First-principles data

Task: estimate the DFT (r2SCAN) result for Hf24Si7CO64 (P-42m).
Answer: formation energy -3.52 eV per atom

Task: estimate the DFT (r2SCAN) result for SrV₃O₉ (C222₁, orthorhombic).
Answer: formation energy -2.49 eV per atom